DFT results

shorted capacitor of wurtzite Al0.67Sc0.33N (0001) on Pt(111) and under Hf-ended HfN(111), 8 cation planes thick, ordered alloy with zigzag chains of the rarer cation, fcc Pt and rock-salt HfN strained to fit the film, abrupt single-domain model, polarized toward the top interface by LDA on r²SCAN+rVV10 geometries (remark: not checked against measurements; a band edge may be pinned at the Fermi level) → out-of-plane electric field in the film (negative if it opposes the polarization) -6.8 MV/cm
shorted capacitor of monoclinic (P21/c) Hf0.5Zr0.5O2 (001) between O-ended RuO2(100) electrodes, 8 cation planes thick, ordered alloy, clamped to the polar phase's lattice, twofold axis a along the polar phase's long axis, rutile RuO2 strained to fit the film, abrupt single-domain model by LDA on r²SCAN+rVV10 geometries (remark: not checked against measurements) → out-of-plane electric field in the film (magnitude) 0.0 MV/cm
NiAl(001)/KNbO3(001)/NiAl(001) capacitor (P4mm film, Ni-terminated electrodes) under short-circuit boundary conditions, N = 16 cation planes, terminations NbO2 (bottom) and KO (top), NiAl electrodes, CsCl structure, in-plane lattice set by the film, sharp interfaces, single domain, P toward the top interface by r²SCAN+rVV10 (remark: not checked against measurements; sensitive to the k-mesh; carriers spilled into the film in r2SCAN+rVV10, so barriers and fields reflect a pinned band edge, not the interface) → out-of-plane electric field in the film (negative if it opposes the polarization) -0.5 MV/cm
short-circuited TaN(111)/Hf0.5Zr0.5O2(001)/TaN(111) capacitor with a polar Pca2_1 film and Ta-terminated electrodes, 8 cation planes thick, ordered alloy, rock-salt TaN strained to fit the film, abrupt single-domain model, polarization counted from cubic fluorite, with 1/2 O removed and 1/2 N added for each outermost cation at its top interface, polarized away from the top interface by r²SCAN+rVV10 (remark: not checked against measurements; an electrode reconstructed) → out-of-plane electric field in the film (negative if it opposes the polarization) 2.8 MV/cm
parallel-plate capacitor of wurtzite-type AlN(0001) with both Pt(111) plates grounded, 8 cation planes thick, fcc Pt strained to fit the film, abrupt single-domain model, with 1/3 N removed for each outermost cation at its top interface, polarized away from the top interface by PBEsol on r²SCAN+rVV10 geometries (remark: not checked against measurements; an electrode reconstructed) → out-of-plane electric field in the film (negative if it opposes the polarization) 2.8 MV/cm
short-circuited TiN(111)/Hf0.5Zr0.5O2(001)/TiN(111) capacitor with a polar Pca2_1 film and Ti-terminated electrodes, 8 cation planes thick, ordered alloy, rock-salt TiN strained to fit the film, abrupt single-domain model, polarization counted from cubic fluorite, with Sc in place of all the outermost cations and 1/2 O removed for each outermost cation at its top interface, polarized toward the top interface by PBEsol on r²SCAN+rVV10 geometries (remark: not checked against measurements; a band edge may be pinned at the Fermi level; the film became distorted at an interface) → out-of-plane electric field in the film (negative if it opposes the polarization) -2.1 MV/cm
ferroelectric Pca2_1 ZrO2(001) film sandwiched between W(110) electrodes under short-circuit conditions, 8 cation planes thick, bcc W strained to fit the film, abrupt single-domain model, polarization counted from cubic fluorite, with 1/2 O removed for each outermost cation at its top interface, polarized toward the top interface by PBEsol on r²SCAN+rVV10 geometries (remark: not checked against measurements) → out-of-plane electric field in the film (negative if it opposes the polarization) -0.9 MV/cm
shorted capacitor of monoclinic (P21/c) ZrO2 (001) between RuAl(110) electrodes, 8 cation planes thick, clamped to the polar phase's lattice, twofold axis a along the polar phase's long axis, CsCl-type RuAl strained to fit the film, abrupt single-domain model by RPBE on r²SCAN+rVV10 geometries (remark: not checked against measurements) → out-of-plane electric field in the film (magnitude) 0.4 MV/cm
short-circuited thin-film capacitor of (001)-oriented P4mm KNbO3 contacted by the SrO planes of two SrNbO3(001) electrodes, 17 cation planes thick, ending in NbO2, cubic perovskite SrNbO3 strained to fit the film, started as one domain, polarity named as it started by r²SCAN+rVV10 (remark: not checked against measurements; the film split into two opposed domains, so its polarization and field are only means; sensitive to the k-mesh; carriers spilled into the film in r2SCAN+rVV10, so barriers and fields reflect a pinned band edge, not the interface; rough, as the potential in the film isn't linear) → out-of-plane electric field in the film (negative if it opposes the polarization) 0.3 MV/cm
RhAl(001)/PbZr0.5Ti0.5O3(001)/RhAl(001) capacitor (P4mm film, Rh-terminated electrodes) under short-circuit boundary conditions, 17 cation planes thick, ending in PbO, ordered alloy, CsCl-type RhAl strained to fit the film, abrupt single-domain model by LDA on r²SCAN+rVV10 geometries (remark: not checked against measurements; the electrode is strained by up to 5.2%) → out-of-plane electric field in the film (negative if it opposes the polarization) -1.4 MV/cm
MFM capacitor at 0 V (ferroelectric: Pca21 Hf0.5Zr0.5O2 (111), both electrodes: Ir (111)), 6 cation planes thick, ordered alloy, fcc Ir strained to fit the film, abrupt single-domain model, polarization counted from cubic fluorite, with 1/2 O removed and 1/2 F added for each outermost cation at its top interface, polarized away from the top interface by TASK on r²SCAN+rVV10 geometries (remark: not checked against measurements) → out-of-plane electric field in the film (negative if it opposes the polarization) 3.2 MV/cm
short-circuited TiN(111)/Al0.67Sc0.33N(0001)/TiN(111) capacitor with a wurtzite film and Ti-terminated electrodes, 8 cation planes thick, ordered alloy with zigzag chains of the rarer cation, rock-salt TiN strained to fit the film, single domain, with Al in place of the metal of the electrode's first plane at its top interface, polarized away from the top interface by TASK on r²SCAN+rVV10 geometries (remark: not checked against measurements; the electrode is strained by up to 5.6%; an interface reacted) → out-of-plane electric field in the film (negative if it opposes the polarization) 6.6 MV/cm
a shorted capacitor of polar (Pca21) ZrO2 (001) between Mo(110) electrodes, 8 cation planes thick, bcc Mo strained to fit the film, abrupt single-domain model, polarization counted from cubic fluorite, with 1/2 O added and 1/2 H added for each outermost cation at its top interface, polarized toward the top interface by r²SCAN+rVV10 (remark: not checked against measurements) → out-of-plane electric field in the film (negative if it opposes the polarization) -0.5 MV/cm
ferroelectric Pca2_1 ZrO2(111) film sandwiched between Ru(0001) electrodes under short-circuit conditions, thickness 10 cation layers, hcp-Ru strained to the film's in-plane lattice, single domain, abrupt interfaces, cubic fluorite as the polarization reference by TASK on r²SCAN+rVV10 geometries (remark: not checked against measurements) → out-of-plane electric field in the film (negative if it opposes the polarization) 1.0 MV/cm
shorted capacitor of tetragonal (P4mm) PbTiO3 (001) on SrO-ended SrRuO3(001) and under Al(001), film of 17 cation planes, TiO2-terminated on both sides, cubic SrRuO3 perovskite and fcc aluminum adopting the film's in-plane lattice, abrupt single-domain model, polarized away from the top interface by spontaneous reversal from the opposite polarity by r²SCAN+rVV10 (remark: not checked against measurements; an electrode reconstructed; carriers spilled into the film in r2SCAN+rVV10, so barriers and fields reflect a pinned band edge, not the interface) → out-of-plane electric field in the film (negative if it opposes the polarization) 0.0 MV/cm
ferroelectric Pca2_1 Hf0.5Zr0.5O2(001) film sandwiched between Mo(110) electrodes under short-circuit conditions, 8 cation planes thick, ordered alloy, bcc Mo strained to fit the film, abrupt single-domain model, polarization counted from cubic fluorite, with 1 O removed for each outermost cation at its top interface, polarized away from the top interface by TASK on r²SCAN+rVV10 geometries (remark: not checked against measurements) → out-of-plane electric field in the film (negative if it opposes the polarization) 2.0 MV/cm
a shorted capacitor of wurtzite Ga0.67Sc0.33N (0001) between Pd(111) electrodes, 8 cation planes thick, ordered alloy with zigzag chains of the rarer cation, fcc Pd strained to fit the film, abrupt single-domain model by PBEsol on r²SCAN+rVV10 geometries (remark: not checked against measurements) → out-of-plane electric field in the film (negative if it opposes the polarization) -0.8 MV/cm
MFM capacitor at 0 V (ferroelectric: Pca21 ZrO2 (111), both electrodes: V (111)), 6-cation-layer film, bcc-V strained to the film lattice, abrupt monodomain model, polarization referenced to the cubic fluorite phase by LDA on r²SCAN+rVV10 geometries (remark: not checked against measurements; an electrode reconstructed) → out-of-plane electric field in the film (negative if it opposes the polarization) 0.9 MV/cm
a shorted capacitor of tetragonal (P4mm) PbTiO3 (001) on SrO-ended SrRuO3(001) and under Pd(001), 17 cation planes thick, ending in TiO2, cubic perovskite SrRuO3 and fcc Pd strained to fit the film, abrupt single-domain model, polarized toward the top interface by PBEsol on r²SCAN+rVV10 geometries (remark: not checked against measurements; sensitive to spin; a band edge is near the Fermi level in r2SCAN+rVV10, so carriers may spill into the film) → out-of-plane electric field in the film (negative if it opposes the polarization) -3.6 MV/cm
ferroelectric Pca2_1 HfO2(001) film sandwiched between Au(111) electrodes under short-circuit conditions, MFM stack with abrupt interfaces, single-domain FE of 8 cation layers, FCC gold strained to the FE lattice, P counted from nonpolar cubic fluorite by TASK on r²SCAN+rVV10 geometries (remark: not checked against measurements; an electrode reconstructed) → out-of-plane electric field in the film (negative if it opposes the polarization) 0.8 MV/cm
shorted capacitor of tetragonal (P4mm) BaTiO3 (001) on SrO-ended SrRuO3(001) and under Al(001), film of 17 cation planes, TiO2-terminated on both sides, cubic SrRuO3 perovskite and fcc aluminum adopting the film's in-plane lattice, abrupt single-domain model, polarized away from the top interface by spontaneous reversal from the opposite polarity by TASK on r²SCAN+rVV10 geometries (remark: not checked against measurements; an electrode reconstructed; carriers spilled into the film in r2SCAN+rVV10, so barriers and fields reflect a pinned band edge, not the interface) → out-of-plane electric field in the film (negative if it opposes the polarization) 1.4 MV/cm
ferroelectric t-PbZr0.5Ti0.5O3(001) (P4mm) between (001)-oriented chromium plates with no voltage across them, 16 cation planes thick, ending in (Zr,Ti)O2 below and PbO above, ordered alloy, bcc Cr strained to fit the film, abrupt single-domain model, polarized toward the top interface by RPBE on r²SCAN+rVV10 geometries (remark: not checked against measurements; sensitive to spin; a band edge may be pinned at the Fermi level) → out-of-plane electric field in the film (negative if it opposes the polarization) -0.5 MV/cm
ferroelectric t-BaTiO3(001) (P4mm) between (001)-oriented aluminum plates with no voltage across them, 16 cation planes thick, ending in TiO2 below and BaO above, fcc Al strained to fit the film, started as one domain, polarized toward the top interface, polarity named as it started by TASK on r²SCAN+rVV10 geometries (remark: not checked against measurements; the film split into two opposed domains, so its polarization and field are only means; an electrode reconstructed; carriers spilled into the film in r2SCAN+rVV10, so barriers and fields reflect a pinned band edge, not the interface; rough, as the potential in the film isn't linear) → out-of-plane electric field in the film (negative if it opposes the polarization) -1.3 MV/cm
Pca2_1 Hf0.5Zr0.5O2(001) ferroelectric capacitor with TaC(110) top and bottom electrodes in short circuit, t_FE = 8 cation layers, ordered cations, B1-TaC strained to the FE lattice, abrupt monodomain model, P vs. cubic fluorite by PBEsol on r²SCAN+rVV10 geometries (remark: not checked against measurements) → out-of-plane electric field in the film (negative if it opposes the polarization) -6.3 MV/cm